First-principles data

Formula; Symmetry; Functional; Result; observed
trigonal TiNaKF6; P312; r²SCAN shifted to the HSE06 gap; "refractive index at 589 nm (across c) 1.44; refractive index at 589 nm (along c) 1.43"; -
tetragonal Fe2PbF8; I-42m; r²SCAN+U shifted to the HSE06 gap; "refractive index at 589 nm (across c) 1.71; refractive index at 589 nm (along c) 1.72"; -
triclinic RbSbH2Cl8; P-1; r²SCAN+rVV10 shifted to the HSE06 gap; "refractive index at 589 nm (at 26° from b) 1.73; refractive index at 589 nm (at 31° from a) 1.73; refractive index at 589 nm (at 33° from c) 1.78"; -
triclinic C13H10BrN5O8; P1; r²SCAN+rVV10 shifted to the HSE06 gap; "refractive index at 589 nm (at 49° from a) 1.54; refractive index at 589 nm (at 35° from b) 2.15; refractive index at 589 nm (at 47° from c) 2.32"; -
Mn2VSbO6; P21/c; r²SCAN+U shifted to the HSE06 gap; "refractive index at 589 nm (at 58° from c) 2.05; refractive index at 589 nm (along b) 2.10; refractive index at 589 nm (at 25° from a) 2.12"; -
orthorhombic Sm2BaSe4; Pnma; r²SCAN+rVV10 shifted to the HSE06 gap; "refractive index at 589 nm (along a) 2.66; refractive index at 589 nm (along b) 2.75; refractive index at 589 nm (along c) 2.73"; -
orthorhombic CuYPbS3; Pnma; r²SCAN shifted to the HSE06 gap; "refractive index at 589 nm (along a) 3.08; refractive index at 589 nm (along b) 3.17; refractive index at 589 nm (along c) 3.07"; -
tetragonal lithium orthotantalate; I4/mmm; r²SCAN shifted to the HSE06 gap; "refractive index at 589 nm (across c) 1.97; refractive index at 589 nm (along c) 2.16"; -
monoclinic PaGa2NaCl8; P2/m; r²SCAN+rVV10 shifted to the HSE06 gap; "refractive index at 589 nm (along b) 2.13; refractive index at 589 nm (at 7° from a) 2.24; refractive index at 589 nm (nearly perpendicular to the ab plane) 2.54"; -
orthorhombic ReCsBr4; Pbca; r²SCAN+rVV10 shifted to the HSE06 gap; "refractive index at 589 nm (along a) 2.17; refractive index at 589 nm (along b) 2.19; refractive index at 589 nm (along c) 2.19"; -
Li2NiMn2TiO8; C2/m; r²SCAN+U shifted to the HSE06 gap; "refractive index at 589 nm (perpendicular to the ab plane) 2.24; refractive index at 589 nm (along a) 2.37; refractive index at 589 nm (along b) 2.41"; -
orthorhombic Lu2BaS4; Pnma; r²SCAN shifted to the HSE06 gap; "refractive index at 589 nm (along a) 2.43; refractive index at 589 nm (along b) 2.49; refractive index at 589 nm (along c) 2.47"; -
monoclinic NpNiBaO6; C2; r²SCAN+U shifted to the HSE06 gap; "refractive index at 589 nm (at 14° from c) 2.15; refractive index at 589 nm (at 16° from a) 2.43; refractive index at 589 nm (at 3° from b) 2.46"; -
Nd4Ni3O8; I4/mmm; r²SCAN+U shifted to the HSE06 gap; "refractive index at 589 nm (across c) 2.66; refractive index at 589 nm (along c) 0.05"; -
FrCuF3; P4/mbm; r²SCAN shifted to the HSE06 gap; "refractive index at 589 nm (across c) 1.59; refractive index at 589 nm (along c) 1.73"; -
YAgHg2F8; I422; r²SCAN shifted to the HSE06 gap; "refractive index at 589 nm (across c) 1.69; refractive index at 589 nm (along c) 1.70"; -
Cs3KZn2Br8; P-3m1; r²SCAN+rVV10 shifted to the HSE06 gap; "refractive index at 589 nm (across c) 1.72; refractive index at 589 nm (along c) 1.75"; -
Li2CoMnCl6; R3; r²SCAN+U shifted to the HSE06 gap; "refractive index at 589 nm (across c) 1.84; refractive index at 589 nm (along c) 1.85"; -
monoclinic SnNiSbO6; C2/c; r²SCAN+U shifted to the HSE06 gap; "refractive index at 589 nm (at 25° from c) 4.21; refractive index at 589 nm (along b) 1.87; refractive index at 589 nm (at 21° from a) 2.08"; -
Rb3HI2; P-3m1; r²SCAN+rVV10 shifted to the HSE06 gap; "refractive index at 589 nm (across c) 1.72; refractive index at 589 nm (along c) 1.74"; -
YSnF7; P21/c; r²SCAN shifted to the HSE06 gap; "refractive index at 589 nm (at 17° from c) 1.46; refractive index at 589 nm (along b) 1.46; refractive index at 589 nm (at 11° from a) 1.47"; -
β-RbMnCl3·2H2O; -; r²SCAN+U shifted to the HSE06 gap; "refractive index at 589 nm (at 34° from b) 1.62; refractive index at 589 nm (at 56° from b) 1.64; refractive index at 589 nm (at 35° from c) 1.69"; -
orthorhombic BaLiKH4; Cmcm; r²SCAN shifted to the HSE06 gap; "refractive index at 589 nm (along a) 1.89; refractive index at 589 nm (along b) 1.90; refractive index at 589 nm (along c) 1.88"; -
tetragonal barium manganese fluoride; I4/mcm; r²SCAN+U shifted to the HSE06 gap; "refractive index at 589 nm (across c) 1.51; refractive index at 589 nm (along c) 1.52"; BaMnF4 (Cmc21): refractive index 1.502 (middle principal value), refractive index 1.499 (at 589 nm, middle principal value)
trigonal YSrCsBr6; P-31c; r²SCAN+rVV10 shifted to the HSE06 gap; "refractive index at 589 nm (across c) 1.72; refractive index at 589 nm (along c) 1.71"; -
triclinic InZn3CuS5; P1; r²SCAN shifted to the HSE06 gap; "refractive index at 589 nm (at 47° from b) 2.57; refractive index at 589 nm (at 24° from c) 2.57; refractive index at 589 nm (at 18° from a) 2.60"; -
orthorhombic SnCs2As2; Ibam; r²SCAN+rVV10 shifted to the HSE06 gap; "refractive index at 589 nm (along a) 2.92; refractive index at 589 nm (along b) 2.98; refractive index at 589 nm (along c) 3.31"; -
rhombohedral PaLiNSe; R-3m; r²SCAN shifted to the HSE06 gap; "refractive index at 589 nm (across c) 1.97; refractive index at 589 nm (along c) 2.75"; -
monoclinic Hg2Br3F; C2/m; r²SCAN+rVV10 shifted to the HSE06 gap; "refractive index at 589 nm (along b) 1.93; refractive index at 589 nm (at 47° from c) 1.94; refractive index at 589 nm (at 15° from a) 2.21"; -
tetragonal thallium gallium telluride; I4/mcm; r²SCAN+rVV10 shifted to the HSE06 gap; "refractive index at 589 nm (across c) 4.02; refractive index at 589 nm (along c) 4.52"; -
orthorhombic BiP5O14; Pnma; r²SCAN shifted to the HSE06 gap + spin-orbit coupling; "refractive index at 589 nm (along a) 1.69; refractive index at 589 nm (along b) 1.69; refractive index at 589 nm (along c) 1.70"; -
tetragonal IrK4O5; I4; r²SCAN shifted to the HSE06 gap; "refractive index at 589 nm (across c) 2.20; refractive index at 589 nm (along c) 1.86"; -